First-principles data

C at the Σ5 (210)[001] symmetric tilt grain boundary of Cu (fcc), interstitial, 3.5 solute atoms/nm² / LAK + Landauer transport (remark: the same calculation in r2SCAN missed its lab check on pure metals' clean boundaries) / RA_doped − RA_clean: 0.273 fΩ m² / specific resistance: 0.419 fΩ m² / mean probability of electron backscattering at the interface: 32.6 % / Landauer conductance per unit cross-sectional area: 0.7780 ×10¹⁵ S/m²
bare W(110) slab, Ru atom (bonded to 7 C, and to W of the surface) of intact adsorbed tricarbonyl(2,3-dimethylbutadiene)ruthenium, coverage 0.88 × 10¹⁴ cm⁻² / r²SCAN ΔSCF on r²SCAN+rVV10 geometries (remark: its lab check passed, but had no case like this; its calibration, in a metal, may not carry over; at best metastable, as a reacted form is lower; less sure for a transition metal in a compound) / ruthenium 3d5/2 electron binding energy below the Fermi level after calibration against a single experimental peak: 280.78 eV